Computed values

1. TiO(CH3CH(CH3)O)2 adsorbed on N/Ti-terminated TiN(100): rev-vdW-DF2 shortest bond from adsorbate Ti to surface N 1.94 Å, shortest bond from adsorbate Ti to surface Ti 2.73 Å, shortest bond from adsorbate O to surface Ti 2.00 Å, C-C bond length within the adsorbate 1.52 Å, longest Ti-O bond length within the adsorbate 1.97 Å, C-O bond length within the adsorbate 1.43 Å